Simulation summary

1. AcZn₂PN₄ (I4̄2m, No. 121), O at the N position (O_N), 1 out of 16: MACE-MPA-0 (machine-learned potential) ΔE_sub -2.90 eV